CuPt-type GaInP<sub>2</sub>, Ga 2p level, reference: gallium, in space group 64; r²SCAN; binding energy from the valence band top 1116.72 eV; binding energy shift 0.32 eV; initial state part of the shift -0.38 eV; screening part of the shift 0.69 eV
YVO3 (Pnma), Y 3d5/2 core level; HSE; binding energy from the valence band top 155.31 eV
Ag<sub>2</sub>S<sub>3</sub> (Fdd2), Ag 3d5/2 level; HSE; binding energy from the valence band top 366.18 eV
InSbSe3 (Pnma), Se 3d5/2 core level; HSE; binding energy from the valence band top 52.22 eV
B20 RuGe (P213), Ru 3d5/2 core level; HSE; binding energy from the valence band top 278.00 eV
Ge2TeSe (R-3m), Te 3d5/2 core level; HSE; binding energy from the valence band top 569.67 eV
MoCoSr<sub>2</sub>O<sub>6</sub> (C2/m), Mo 3d level, reference: molybdenum, in space group 229; r²SCAN; binding energy from the valence band top 231.17 eV; binding energy shift 3.27 eV; initial state part of the shift 2.45 eV; screening part of the shift 0.82 eV
alpha-VSr<sub>2</sub>O<sub>4</sub>, O 1s level; r²SCAN+U; binding energy from the valence band top 529.26 eV
zinc blende ZnSe, Zn 2p level, reference: zinc, in space group 194; r²SCAN; binding energy from the valence band top 1021.18 eV; binding energy shift -0.62 eV; initial state part of the shift -1.74 eV; screening part of the shift 1.12 eV
cubic dimagnesium germanide, Ge 3d level, reference: germanium, in space group 227; r²SCAN; binding energy from the valence band top 28.35 eV; binding energy shift -1.01 eV; initial state part of the shift -1.19 eV; screening part of the shift 0.19 eV
ferroelectric LiNbO3 (R3c), Nb 3d core level, reference: niobium, in space group 229; r²SCAN; binding energy from the valence band top 204.35 eV; binding energy shift 2.05 eV; initial state part of the shift 0.20 eV; screening part of the shift 1.85 eV
Bi12TiO20 (I23), Bi 4f7/2 core level; HSE; binding energy from the valence band top 155.34 eV
hafnium titanate (P-1), O 1s level; HSE; binding energy from the valence band top 526.34 eV
alpha-ZnP2 (P43212), Zn 2p3/2 core level; HSE; binding energy from the valence band top 1018.16 eV
PdSr<sub>4</sub>O<sub>6</sub> (R-3c), Sr 3d5/2 level; HSE; binding energy from the valence band top 129.45 eV
beta-Li3TaO4 (C2/c), Ta 4f core level, reference: tantalum, in space group 229; r²SCAN; binding energy from the valence band top 23.14 eV; binding energy shift 1.54 eV; initial state part of the shift -0.65 eV; screening part of the shift 2.19 eV
disilver selenide (Pnma), Se 3d level, reference: 2H-NbSe2, in space group 194; r²SCAN; binding energy from the valence band top 53.56 eV; binding energy shift 0.46 eV; initial state part of the shift 0.43 eV; screening part of the shift 0.02 eV
AgHg2AlSe4 (I-42m), Hg 4f core level, reference: mercury, in space group 166; r²SCAN; binding energy from the valence band top 99.51 eV; binding energy shift -0.39 eV; initial state part of the shift -0.98 eV; screening part of the shift 0.58 eV
bismuth iron oxide (R3m), Fe 2p3/2 level; HSE; binding energy from the valence band top 706.93 eV
silicon(IV) oxide (Ibam), Si 2p3/2 level; HSE; binding energy from the valence band top 98.98 eV
Y<sub>2</sub>BaS<sub>4</sub> (Pnma), Y 3d level, reference: yttrium, in space group 194; r²SCAN; binding energy from the valence band top 156.18 eV; binding energy shift 0.38 eV; initial state part of the shift -1.17 eV; screening part of the shift 1.54 eV
monoclinic distrontium silicate, O 1s level; HSE; binding energy from the valence band top 526.87 eV
tetradymite Bi<sub>2</sub>Te<sub>2</sub>S, S 2p3/2 level; HSE; binding energy from the valence band top 160.15 eV
Ga<sub>3</sub>BN<sub>4</sub> (Cm), B 1s level; HSE; binding energy from the valence band top 189.32 eV